Computed values

A surface Hf atom (bonded to 6 O, and to N of the adsorbate; 1.4 Å below the adsorbate-free surface's top heavy atom) beside intact adsorbed Ta(NMe2)5 on amorphous HfO2 with 6.7 OH per nm² (coverage 0.84 per nm²) was studied in PBEsol ΔSCF on r2SCAN+rVV10 geometries (remark: its lab check passed, but had no case like this; one small patch, and a learned potential made the glass; its calibration, in a metal, may not carry over; a bond of the surface opens; less sure for a transition metal in a compound), where its Hf 4f7/2 BE (vs. E$_{vac}$ of the adsorbate-free surface, one-point calibration to experiment) equals 20.64 eV.